At the GGA-PBEsol level, trisilver arsenate [P-43n, No. 218] (cell parameters taken from Ag3PO4) (remark: doubtful) shows a density of states within about 0.4 eV of the Fermi level of 0.113 states/eV per atom.
According to GGA-PBEsol, Ta2AsP [Imm2, No. 44] has a density of states within about 0.4 eV of the Fermi level of 0.184 states/eV per atom.
According to r2SCAN+rVV10, WZrC [Fmmm, No. 69] has a density of states within about 0.4 eV of the Fermi level of 0.487 states/eV per atom.
According to SCAN, Al9NbTi2 [C2/m, No. 12] has a density of states within about 0.4 eV of the Fermi level of 0.343 states/eV per atom.
At the optB88-vdW level, TaW5N6 [Pm] (+0.8% biaxial strain in the (001) plane) shows a density of states within about 0.4 eV of the Fermi level of 0.466 states/eV per atom.
At the r2SCAN+SOC level, HfTiTa2Nb2C6 [P3m1] shows a density of states within about 0.4 eV of the Fermi level of 0.288 states/eV per atom.
At the rev-vdW-DF2 level, ZrTiSe4 [P-3m1, No. 164] shows a density of states within about 0.4 eV of the Fermi level of 0.270 states/eV per atom.
At the rev-vdW-DF2 level, Hf3Pb3C4Ge2 [P3m1] shows a density of states within about 0.4 eV of the Fermi level of 0.397 states/eV per atom.
According to PW91, Ni2TeO6 [P42/mnm, No. 136] has a density of states within about 0.4 eV of the Fermi level of 0.407 states/eV per atom.
According to GGA-PBEsol, CuGe2Zn3O6 [P4mm, No. 99] (remark: doubtful) has a density of states within about 0.4 eV of the Fermi level of 0.157 states/eV per atom.
According to GGA-PBEsol, NiCoVSi3 [R3m, No. 160] (+2.4% uniaxial strain parallel to [0001]) has a density of states within about 0.4 eV of the Fermi level of 0.522 states/eV per atom, an energy relative to the unstrained cell of 6.199 meV/atom and a uniaxial stress, positive in tension of 6.215 GPa.
According to GGA-PBE, Al4Cu3Ni5 [P3m1, No. 156] (P = 15 GPa) has a density of states within about 0.4 eV of the Fermi level of 0.454 states/eV per atom.
At the LDA level, Sn6C5Ge [P3m1, No. 156] shows a density of states within about 0.4 eV of the Fermi level of 0.220 states/eV per atom.
According to PW91, WMo3N2 [Cm] (-1.5% biaxial strain in the (001) plane) has a density of states within about 0.4 eV of the Fermi level of 0.619 states/eV per atom.
At the r²SCAN level, NbTaVC3 [C2/m, No. 12] (C2/m configuration, 56% heteroatomic pairs) shows a density of states within about 0.4 eV of the Fermi level of 0.417 states/eV per atom and an energy relative to the C2/m order with 67% unlike pairs of 1.339 meV/atom.
According to LDA, CoFe6Mn [P4/mmm, No. 123] (P4/mmm configuration, 0% heteroatomic pairs) has a density of states within about 0.4 eV of the Fermi level of 1.181 states/eV per atom, a spin polarisation near the Fermi level of 17.38 % and a largest spin moment on one atom of 2.167 μB.